dolomite CaMg(CO3)2 (space group R-3) by r2SCAN -> bulk modulus 99 GPa; vs experimental value: bulk modulus = 94.9 GPa (dolomite, single crystal, 298 K, adiabatic)
MnV2O7 (space group C2/c, No. 15) by r2SCAN+U -> bulk modulus 122 GPa
Co5Pt6Si (space group P-3m1, No. 164) by r2SCAN -> bulk modulus 230 GPa
In3GaO6 (space group Pmmn, No. 59) by r2SCAN -> bulk modulus 180 GPa
RaHfS3 (space group I4/mcm, No. 140) by r2SCAN+rVV10 -> bulk modulus 81 GPa
Ni2RuRe3O11F (space group Pmma, No. 51) by r2SCAN -> bulk modulus 205 GPa
LaBiTiO6 (space group P312, No. 149) by r2SCAN+rVV10 -> bulk modulus 134 GPa
CsHfReN4 (space group R-3m, No. 166) by r2SCAN+rVV10 -> bulk modulus 49 GPa
Li4Ba3Cu2Ge2SiS12 (space group C2) by r2SCAN -> bulk modulus 48 GPa
Sc2TaPd9 (space group P4/mmm) by r2SCAN -> bulk modulus 178 GPa
Mg2S2Cl3 (space group P-1) by r2SCAN -> bulk modulus 11 GPa
Ni26IrPt4AuGe30BSb (space group Pm) by r2SCAN -> bulk modulus 148 GPa
LiMg4RhF12 (space group I4_1md, No. 109) by r2SCAN -> bulk modulus 96 GPa
LiSb2Te2 (space group Cm, No. 8) by r2SCAN+rVV10 -> bulk modulus 26 GPa
Li2Zr3N4 (space group P3m1) by r2SCAN -> bulk modulus 154 GPa
ErNiAl4Ge2 (space group R-3m) by LDA -> bulk modulus 99 GPa